{"formula": "dinickel silicide (Ni2Si)", "sg": "Pnma", "case": "unsupported 0.49-nm-thick nanosheet with (100) faces, made, 12 atomic layers, symmetric Ni termination, as-cut d12 = 0.63 Å to the subsurface Ni layer, T = 300 K, I ∥ [010]", "xc": "PBEsol on rescaled r²SCAN geometries", "remark": "not checked against measurements", "ballistic electrical conductance per unit width with a rigid -0.2 eV shift of the Fermi level [G₀/nm]": 6.13, "ballistic electrical conductance per unit width with a rigid -0.1 eV shift of the Fermi level [G₀/nm]": 5.16, "ballistic electrical conductance per unit width with a rigid +0.1 eV shift of the Fermi level [G₀/nm]": 4.86, "ballistic electrical conductance per unit width with a rigid +0.2 eV shift of the Fermi level [G₀/nm]": 4.80}
{"formula": "In-substitutional Cu in freestanding ML InSe", "xc": "dielectric-dependent range-separated hybrid r²SCAN", "remark": "such values missed their lab check", "E(-/2-) - E_VBM [eV]": 2.92, "E_CBM - E(-/2-) [eV]": 0.26, "ε(-1/-2) vs. vacuum [eV]": -4.03}
{"formula": "gaseous Ru(CO)3(PF3)⁻", "case": "doublet, anion of: tricarbonyl(trifluorophosphine)ruthenium", "xc": "ωB97X-D3(BJ)", "vibrational zero-point energy [eV]": 0.932}
{"formula": "rs-AlN with 4.17 cation% Mg and 2.08 cation% Ta", "case": "cell and ions relaxed to zero stress, single Al45Mg2TaN48 SQS cell", "xc": "DFT-PBEsol", "remark": "the same calculation in r2SCAN+rVV10 missed its lab check", "ΔE vs. wurtzite (B4) [meV per formula unit]": 177.2}
{"formula": "isolated Ti⁰–Pt⁰ atom pair", "case": "zero of energy at infinitely separated atoms, lowest electronic state obtained", "xc": "scalar-relativistic ωB97M-V", "remark": "not checked against measurements", "pair potential V(r) at r = 0.3 Å [eV]": 9616.9, "pair potential V(r) at r = 0.35 Å [eV]": 6432.4, "pair potential V(r) at r = 0.4 Å [eV]": 4402.3, "pair potential V(r) at r = 0.45 Å [eV]": 3091.5, "pair potential V(r) at r = 0.5 Å [eV]": 2231.4, "pair potential V(r) at r = 0.6 Å [eV]": 1235.2}
{"formula": "amorphous In-Ga-Zn-O (In:Ga:Zn = 2:1:1)", "case": "In atom (with a share of the trapped electrons; neighbours O at 2.09, 2.26 and 2.32 Å; nearest metal Zn at 2.60 Å; 3.84 Å from the defect) at interstitial H (charge -1; as a hydroxyl; nearest metals Ga at 2.4 Å, Zn at 2.5 Å, In at 2.6 Å, Zn at 2.7 Å and Ga at 3.1 Å)", "xc": "HSE06 on r²SCAN geometries", "remark": "such values missed their lab check, which had only other elements; a learned potential made the glass; metals trap two of the electrons, and in HSE06 such forms are almost never as stable as charge +1; includes a lasting rearrangement of the glass", "¹¹⁵In NQCC (C_Q) [MHz]": -469, "EFG tensor asymmetry": 0.15}
{"formula": "the aqueous cleavage of the Si-C bond of Si(OH)3-CH2SiH3 (a cluster model of SiC or SiCO) by HF2⁻", "case": "3 further explicit waters, etchant at 1 mol/L, associative path", "xc": "ωB97M-V/SMD//B3LYP-D4", "remark": "this method missed its lab check", "electronic energy change on forming the reactant complex from the isolated reactants [kJ mol⁻¹]": -48.4, "electronic energy ΔE of the first TS (formation of the silicon-fluorine bond) with the isolated reactants as zero [kJ mol⁻¹]": -11.8, "electronic energy change on forming the intermediate adduct from the isolated reactants [kJ mol⁻¹]": -33.2, "electronic energy of transition state 2, where the silicon–carbon bond breaks and 3 hydrogen transfers occur, relative to infinitely separated reactants [kJ mol⁻¹]": 80.4, "relative electronic energy of the product complex (separated reactants set to zero) [kJ mol⁻¹]": -146.4}
{"formula": "amorphous TiO2 with 4.1 OH per nm²", "case": "reaction O-H* + Ru(tmm)(CO)3 → O-Ru(CO)3(tmm·H)* (Ru(tmm)(CO)3 = tricarbonyl(trimethylenemethane)ruthenium) at a full inhibitor layer of pyridine (bound by pyridine + H* → C5H6N*; 1.4 per nm²), 1.46 nm² cell, gas at 10 Pa", "xc": "transition-state theory on HSE06-D3(BJ)//r²SCAN+rVV10", "remark": "not checked against measurements; a higher saddle may lie on the way; an unconfirmed saddle; one patch of a glass that a learned potential made; the product can fall back, so it assumes a further step that takes 1 s; the reference layer relaxed to a lower form; with estimated vibrations", "log10 of net reaction events per site per second at 150 °C, disregarding competing reactions": -10.1, "log10 of net reaction events per site per second at 250 °C, disregarding competing reactions": -10.9, "log10 of net reaction events per site per second at 350 °C, disregarding competing reactions": -11.4}